GGA-PBE predicts that NaIn in R-3m, #166 has a heat of formation of -0.1 eV atom⁻¹.
PET-MAD-S 1.6+D3(BJ) (machine-learned potential) predicts that B4NSb3 in Pmm2, #25 has a heat of formation of 0.5 eV atom⁻¹.
GGA-PBE predicts that Ir5CoAl6 in Cmmm, #65 has a heat of formation of -0.9 eV atom⁻¹.
revTPSS predicts that Mo3O in P-31c (remark: doubtful: it includes the strain energy of another functional's geometry) has a heat of formation of -0.3 eV atom⁻¹.
MS2 gives Na2AgInP2 in P-4m2 a heat of formation of -0.3 eV atom⁻¹.
r²SCAN+D3(BJ) predicts that HfZrSi2O8 in C2/m, #12 (remark: doubtful: it includes the strain energy of another functional's geometry) has a heat of formation of -3.2 eV atom⁻¹.
GGA-PBE predicts that BaRh2B2 in I4/mmm, #139 has a heat of formation of -0.5 eV atom⁻¹.
GGA-PBE gives Li4Co3Ge in R32, #155 a heat of formation of 0.1 eV atom⁻¹.
TPSS gives Ba2Au3Sb3O8 in R32 (remark: doubtful: it includes the strain energy of another functional's geometry) a heat of formation of -1.0 eV atom⁻¹.
WC gives lithium bismuthate (LiBiO3) in R-3c, #167 (remark: doubtful: it includes the strain energy of another functional's geometry) a heat of formation of -1.2 eV atom⁻¹.
GGA-PBE gives La6PdNi12Ag4 in Im-3m, #229 a heat of formation of -0.3 eV atom⁻¹.
SCAN predicts that MoSnS4 in C2/m, #12 (remark: doubtful: it includes the strain energy of another functional's geometry) has a heat of formation of -0.4 eV atom⁻¹.